First-principles data

Ca1 Sb1 (P6$_3$/mmc)
functional: PET-MAD-S 1.6 (machine-learned potential)
formation energy: -1.08 eV per atom

SrMn2F6 (P-31m)
functional: PBEsol
formation energy: -2.79 eV per atom

rhombohedral double perovskite Ba$_2$BiTaO$_6$
functional: WC
remark: doubtful: it includes the strain energy of another functional's geometry
formation energy: -2.61 eV per atom

Hg1 Mg2 S4 Zn1 (I-42m)
functional: r²SCAN+rVV10
remark: doubtful: it includes the strain energy of another functional's geometry
formation energy: -1.15 eV per atom

La1 O1 (Fddd)
functional: PBEsol
formation energy: -2.84 eV per atom

Ba2SnMnO6 (Fm-3m)
functional: HSE06
remark: not the ground state
formation energy: -2.19 eV per atom

Be2 K1 Li1 Sb2 (P-3m1)
functional: LDA
remark: doubtful: it includes the strain energy of another functional's geometry
formation energy: -0.25 eV per atom

Heusler TiFe$_2$Sn
functional: LDA
formation energy: -0.44 eV per atom

Cu1 Ga1 La2 Sb1 (P4/mmm)
functional: r²SCAN+rVV10
formation energy: -0.57 eV per atom

Mg3 Se1 Te3 Zn1 (R3m)
functional: PBEsol
formation energy: -0.79 eV per atom

Al3 Rh1 Ti2 (P3m1)
functional: PET-OMat-S (machine-learned potential)
formation energy: -0.32 eV per atom

YAlSi (P4/nmm)
functional: rSCAN
remark: doubtful: it includes the strain energy of another functional's geometry
formation energy: -0.57 eV per atom

Ir4 P4 S1 Te3 (R3)
functional: r²SCAN+D3(BJ)-ATM
formation energy: -0.63 eV per atom

Ag2 Cu1 Sc1 (P4mm)
functional: LDA
formation energy: -0.15 eV per atom

C4 Ti4 V3 W1 (R3m)
functional: PBEsol
formation energy: -0.52 eV per atom

TaNb2N3 (P63/mmc)
functional: MACE-MPA-0 (machine-learned potential)
formation energy: -1.10 eV per atom